First-principles data

Compound  Symmetry  System  Method  Remark  Result
IrCo$_3$Ni  #44  -2% biaxial strain in the (010) plane  PBEsol+DMFT  -  maximum long-time d-shell magnetic moment in the paramagnetic phase 0.778 μ_B; maximum equal-time d-shell moment 1.608 μ_B; m*/m$_{band}$ 1.893
KPdF$_6$  #166  -2.4% uniaxial strain along [1-100]  PBEsol+DMFT  -  maximum long-time d-shell magnetic moment in the paramagnetic phase 0.742 μ_B; maximum equal-time d-shell moment 1.391 μ_B
TiMoCo  #156  -  PBEsol+DMFT  -  maximum long-time d-shell magnetic moment in the paramagnetic phase 0.438 μ_B; maximum equal-time d-shell moment 1.787 μ_B; m*/m$_{band}$ 1.504
CrNi$_6$Sn  #123  -1% uniaxial strain along [001]  PBEsol+DMFT  -  maximum long-time d-shell magnetic moment in the paramagnetic phase 2.188 μ_B; maximum equal-time d-shell moment 2.859 μ_B
Zr$_4$CrN$_5$  #166  -  PBEsol+DMFT  -  maximum long-time d-shell magnetic moment in the paramagnetic phase 2.024 μ_B; maximum equal-time d-shell moment 2.510 μ_B
anti-rutile dititanium nitride  -  -  PBEsol+DMFT  -  maximum long-time d-shell magnetic moment in the paramagnetic phase 0.088 μ_B; maximum equal-time d-shell moment 1.562 μ_B; m*/m$_{band}$ 1.186
B2 TiCo  #221  -  PBEsol+DMFT  -  maximum long-time d-shell magnetic moment in the paramagnetic phase 0.483 μ_B; maximum equal-time d-shell moment 1.626 μ_B; m*/m$_{band}$ 1.699
LiSmPd$_2$P$_2$  #164  -1.2% uniaxial strain along [1-100]  PBEsol+DMFT  -  maximum long-time d-shell magnetic moment in the paramagnetic phase 0.021 μ_B; maximum equal-time d-shell moment 0.761 μ_B; m*/m$_{band}$ 1.018
RuGe$_4$  #152  -  PBEsol+DMFT  -  maximum long-time d-shell magnetic moment in the paramagnetic phase 0.091 μ_B; maximum equal-time d-shell moment 1.429 μ_B; m*/m$_{band}$ 1.035
VMo3S7Se  P3m1  -  PBEsol+DMFT  -  maximum long-time d-shell magnetic moment in the paramagnetic phase 0.484 μ_B; maximum equal-time d-shell moment 1.814 μ_B; m*/m$_{band}$ 1.446
MnP-type MoAs  Pnma  +6.75% shear strain between [001] and [010]  PBEsol+DMFT  -  maximum long-time d-shell magnetic moment in the paramagnetic phase 0.130 μ_B; maximum equal-time d-shell moment 1.762 μ_B; m*/m$_{band}$ 1.138
orthorhombic perovskite iron titanium trioxide  -  -  PBEsol+DMFT  not the ground state  maximum long-time d-shell magnetic moment in the paramagnetic phase 3.840 μ_B; maximum equal-time d-shell moment 3.862 μ_B
Fe$_6$ZnGe  #123  -  PBEsol+DMFT  -  maximum long-time d-shell magnetic moment in the paramagnetic phase 1.866 μ_B; maximum equal-time d-shell moment 2.356 μ_B
manganese(II) carbodiimide  #187  on the lattice of FeCN2  PBEsol+DMFT  -  maximum long-time d-shell magnetic moment in the paramagnetic phase 4.591 μ_B; maximum equal-time d-shell moment 4.636 μ_B
MnAu2  C2/m  on the lattice of MnPd2  PBEsol+DMFT  -  maximum long-time d-shell magnetic moment in the paramagnetic phase 3.735 μ_B; maximum equal-time d-shell moment 3.837 μ_B
Rb$_3$NbSe$_2$Te$_2$  #42  -  PBEsol+DMFT  -  maximum long-time d-shell magnetic moment in the paramagnetic phase 0.000 μ_B; maximum equal-time d-shell moment 1.681 μ_B
Ti6C3S2  C2/m  +2% biaxial strain in the (100) plane  PBEsol+DMFT  -  maximum long-time d-shell magnetic moment in the paramagnetic phase 0.093 μ_B; maximum equal-time d-shell moment 1.561 μ_B; m*/m$_{band}$ 1.143
lithium niobite (LiNbO$_2$)  -  -3.6% uniaxial strain along [11-20]  PBEsol+DMFT  -  maximum long-time d-shell magnetic moment in the paramagnetic phase 0.000 μ_B; maximum equal-time d-shell moment 1.509 μ_B
MnCrSi2  P21  -  PBEsol+DMFT  -  maximum long-time d-shell magnetic moment in the paramagnetic phase 0.840 μ_B; maximum equal-time d-shell moment 2.067 μ_B; m*/m$_{band}$ 1.877
TiZnAl  #194  -2% uniaxial strain along [1-100]  PBEsol+DMFT  -  maximum long-time d-shell magnetic moment in the paramagnetic phase 0.156 μ_B; maximum equal-time d-shell moment 1.707 μ_B; m*/m$_{band}$ 1.193
TiNiCo$_6$  #139  -  PBEsol+DMFT  -  maximum long-time d-shell magnetic moment in the paramagnetic phase 0.518 μ_B; maximum equal-time d-shell moment 1.615 μ_B; m*/m$_{band}$ 1.950
MnPt$_3$Co$_2$  #25  -  PBEsol+DMFT  -  maximum long-time d-shell magnetic moment in the paramagnetic phase 3.514 μ_B; maximum equal-time d-shell moment 3.694 μ_B
WMoO5  Pmma  -  PBEsol+DMFT  -  maximum long-time d-shell magnetic moment in the paramagnetic phase 0.337 μ_B; maximum equal-time d-shell moment 1.666 μ_B; m*/m$_{band}$ 1.220
LiZrCoPb  #129  -  PBEsol+DMFT  -  maximum long-time d-shell magnetic moment in the paramagnetic phase 0.448 μ_B; maximum equal-time d-shell moment 1.449 μ_B; m*/m$_{band}$ 1.574